Within r2SCAN+rVV10, RbNaInCl3 (P21/m) is found to have a nearest neighbours (Na–Cl) of 2.66 Å, a nearest neighbours (In–Cl) of 2.71 Å and a nearest neighbours (Rb–Cl) of 3.26 Å.